crystal  symmetry  method  elastic stiffness constant C$_{11}$ [GPa]  elastic stiffness constant C$_{12}$ [GPa]  elastic stiffness constant C$_{13}$ [GPa]  elastic stiffness constant C$_{22}$ [GPa]  elastic stiffness constant C$_{23}$ [GPa]  elastic stiffness constant C$_{33}$ [GPa]
CsHg$_2$  Imma  r2SCAN  19.4  9.6  13.0  17.8  7.7  13.5